Calculated properties

With RPBE, we obtain for Mo(Si) Σ3 (112)/[1-10] symmetric tilt grain boundary, bcc Mo host with Si at the boundary (area per solute atom of 0.73 nm²) (remark: only its sign in r2SCAN was checked against measurements) a solute-induced change in the work of separation per solute atom in the Rice-Wang model, lowest-energy site on either fracture surface (negative = embrittling) of -1.13 eV.